{"compound": "TiN(001)/a-SiO2/TiN(001) (+1.7 O/nm²)", "system": "Ti atom (bonded to 5 N at 2.06 to 2.15 Å and 1 O at 2.12 Å; bonded to the added O; 2.2 Å into the electrode from the electrode's outer plane) at O on N's site (in the electrode's outer plane) in a stack", "method": "r²SCAN ΔSCF", "remark": "atoms' shifts narrowly missed their lab check; one small model of the interface", "core-level Ti 2p3/2 binding energy (from the Fermi level, calibrated to one measured line) [eV]": 455.28, "core-level Ti 2p binding-energy shift (relative to the mean line inside the electrode without the defect) [eV]": 0.19}
{"compound": "TiN(100) (clean surface)", "system": "surface Ti atom (bonded to 5 N, and to I of the adsorbate; level with the adsorbate-free surface's top heavy atom) beside reacted HI (split into I (on Ti) and H (on Ti)), adsorption density 0.86 nm⁻²", "method": "PBEsol ΔSCF on r²SCAN+rVV10 geometries", "remark": "its lab check passed, but had no case like this; its calibration, in a metal, may not carry over; other products may be lower", "core-level Ti 2p3/2 binding energy (from the Fermi level, calibrated to one measured line) [eV]": 455.03}
{"compound": "OH-terminated amorphous HfO2 (6.7 OH nm⁻²)", "system": "Ti atom (bonded to 4 I, and to 2 O of the surface) of intact adsorbed TiI4, adsorption density 0.84 nm⁻²", "method": "PBEsol ΔSCF on r²SCAN+rVV10 geometries", "remark": "its lab check passed, but had no case like this; one small patch, and a learned potential made the glass; its calibration, in a metal, may not carry over; less sure, as electrons probably drifted into a level that the hole pulls down; less sure for a transition metal in a compound", "core-level Ti 2p3/2 binding energy (from the vacuum level of the adsorbate-free surface, calibrated to one measured line) [eV]": 461.41}
{"compound": "dimer-reconstructed Si0.5Ge0.5(100) bearing OH on Si and H on Ge in all dimers, in an alternating left-right pattern along the row", "system": "Ti atom (in C6H18N3Ti; bonded to 3 N, and to O of the surface) of the adsorbed product of the step O-H* + Ti(NMe2)4 → O-Ti(NMe2)3* + HNMe2, adsorption density 0.82 nm⁻²", "method": "r²SCAN ΔSCF on r²SCAN+rVV10 geometries", "remark": "its lab check passed, but had no case like this; one random arrangement of the alloy; its calibration, in a metal, may not carry over; the product may have lower forms; less sure, as electrons probably drifted into a level that the hole pulls down; less sure for a transition metal in a compound", "core-level Ti 2p3/2 binding energy (from the vacuum level of the adsorbate-free surface, calibrated to one measured line) [eV]": 460.12}
{"compound": "orthorhombic Hf0.5Zr0.5O2 sandwiched between two TiN(111) electrodes with 5.6 extra O/nm²", "system": "Ti atom (bonded to 2 N at 2.07 Å, 3 O at 2.07 to 2.29 Å and 1 F at 2.22 Å; bonded to the added F; in the electrode's outer plane that the polarization points towards) at F on N's site (1.0 Å into the electrode from the electrode's outer plane that the polarization points towards) in a stack", "method": "LAK ΔSCF on r²SCAN geometries", "remark": "atoms' shifts narrowly missed their lab check; one small model of the interface; the oxide has a head-to-head domain wall", "core-level Ti 2p3/2 binding energy (from the Fermi level, calibrated to one measured line) [eV]": 454.44, "core-level Ti 2p binding-energy shift (relative to the mean line inside the electrode without the defect) [eV]": -0.58}
{"compound": "clean (101)-oriented anatase-type TiO2 surface", "system": "surface Ti atom (bonded to 5 O, and to N of the adsorbate; 0.4 Å below the adsorbate-free surface's top heavy atom) beside the adsorbed product of the step SiH3* → SiH2* + H* (earlier: SiH3(NiPr2) dissociates at its bond to NiPr2), adsorption density 0.86 nm⁻²", "method": "PBEsol ΔSCF on r²SCAN+rVV10 geometries", "remark": "its lab check passed, but had no case like this; its calibration, in a metal, may not carry over; the product may have lower forms; less sure for a transition metal in a compound", "core-level Ti 2p3/2 binding energy (from the vacuum level of the adsorbate-free surface, calibrated to one measured line) [eV]": 462.40}
{"compound": "pristine Ag(111)", "system": "Ti atom (in Cl3Ti; bonded to 3 Cl, and to 3 Ag of the surface) of the adsorbed product of the step TiCl4 → TiCl3* + Cl*, adsorption density 0.87 nm⁻²", "method": "PBEsol ΔSCF on r²SCAN+rVV10 geometries", "remark": "its lab check passed, but had no case like this; its calibration, in a metal, may not carry over; the product may have lower forms; less sure for a transition metal in a compound", "core-level Ti 2p3/2 binding energy (from the Fermi level, calibrated to one measured line) [eV]": 455.23}
{"compound": "pristine Ti(0001)", "system": "surface Ti atom (bonded to H and 9 Ti; level with the adsorbate-free surface's top heavy atom; one of 2 alike) beside reacted EtSH (split into C2H5S (on Ti) and H (on Ti)), adsorption density 0.84 nm⁻²", "method": "PBEsol ΔSCF on r²SCAN+rVV10 geometries", "remark": "its lab check passed, but had no case like this; other products may be lower", "core-level Ti 2p3/2 binding energy (from the Fermi level, calibrated to one measured line) [eV]": 453.66, "core-level Ti 2p3/2 binding-energy shift (relative to the substrate's own line) [eV]": -0.07}
{"compound": "amorphous HfO2 capacitor with Ti3AlC(001) electrodes", "system": "Ti atom (bonded to 1 H at 1.96 Å, 2 C at 2.07 Å and 2 Al at 2.86 to 2.99 Å; bonded to the added H; 2.2 Å into the electrode from the electrode's other outer plane) at interstitial H (4.0 Å into the electrode from the electrode's outer plane) in a stack", "method": "PBEsol ΔSCF on r²SCAN geometries", "remark": "atoms' shifts narrowly missed their lab check; one small model of the interface; the stack's own moments are left out", "core-level Ti 2p3/2 binding energy (from the Fermi level, calibrated to one measured line) [eV]": 454.55, "core-level Ti 2p binding-energy shift (relative to the mean line inside the electrode without the defect) [eV]": -0.06, "initial-state part of the Ti 2p shift (relative to the mean line inside the electrode without the defect) [eV]": -0.07, "final-state (screening) part of the Ti 2p shift (relative to the mean line inside the electrode without the defect) [eV]": 0.01}
{"compound": "MgO(100) (clean surface)", "system": "Ti atom (in Cl3Ti; bonded to 3 Cl, and to 2 O of the surface) of the adsorbed product of the step TiCl4 → TiCl3* + Cl*, adsorption density 0.71 nm⁻²", "method": "HSE06 ΔSCF on r²SCAN+rVV10 geometries", "remark": "its lab check passed, but had no case like this; its calibration, in a metal, may not carry over; the product may have lower forms; less sure, as electrons probably drifted into a level that the hole pulls down; less sure for a transition metal in a compound", "core-level Ti 2p3/2 binding energy (from the vacuum level of the adsorbate-free surface, calibrated to one measured line) [eV]": 461.87}
{"compound": "TiSi2(001) (Strukturbericht C54, clean surface)", "system": "surface Ti atom (bonded to H and 8 Si; level with the adsorbate-free surface's top heavy atom) beside intact adsorbed SiH3Cl, adsorption density 0.64 nm⁻²", "method": "PBEsol ΔSCF on r²SCAN+rVV10 geometries", "remark": "its lab check passed, but had no case like this; the thin slab distorts; the surface is metastable, as it has a lower form; its calibration, in a metal, may not carry over; at best metastable, as a reacted form is lower", "core-level Ti 2p3/2 binding energy (from the Fermi level, calibrated to one measured line) [eV]": 453.89}
{"compound": "AlN(10-10) with 1 ML of OH on Al and 1 ML of H on N (1 ML = one per top-layer atom of that element)", "system": "Ti atom (bonded to 4 Cl, and to 2 O of the surface) of intact adsorbed TiCl4, adsorption density 1.08 nm⁻²", "method": "HSE06 ΔSCF on r²SCAN+rVV10 geometries", "remark": "its lab check passed, but had no case like this; the surface is metastable, as it has a lower form; its calibration, in a metal, may not carry over; less sure, as electrons probably drifted into a level that the hole pulls down; less sure for a transition metal in a compound", "core-level Ti 2p3/2 binding energy (from the vacuum level of the adsorbate-free surface, calibrated to one measured line) [eV]": 463.22}